With r2SCAN meta-GGA, we obtain for MgV2O4(OH)2 [Pnma, No. 62] a shear modulus G of 56 GPa and a tensile modulus of 141 GPa.

With r2SCAN meta-GGA, we obtain for LaPtSi [I41md, No. 109] a shear modulus G of 39 GPa and a tensile modulus of 106 GPa.

With r2SCAN meta-GGA, we obtain for TlCaVO4 [Pnma] a shear modulus G of 30 GPa and a tensile modulus of 79 GPa.

Calculations on NiRh2Pt2 [I4/mmm, No. 139] with r2SCAN meta-GGA yield a shear modulus G of 121 GPa and a tensile modulus of 314 GPa.

With r2SCAN meta-GGA, we obtain for LiZr3Cd3TlB4 [P3m1, No. 156] a shear modulus G of 53 GPa and a tensile modulus of 132 GPa.

Calculations on NiGaSb [R-3m, No. 166] with r2SCAN meta-GGA yield a shear modulus G of 30 GPa and a tensile modulus of 81 GPa.

Calculations on GeSi2N4 [P21/m, No. 11] with r2SCAN meta-GGA yield a shear modulus G of 114 GPa and a tensile modulus of 294 GPa.

With r2SCAN+rVV10, we obtain for La9Rh2Te7 [Immm, No. 71] a shear modulus G of 27 GPa and a tensile modulus of 70 GPa.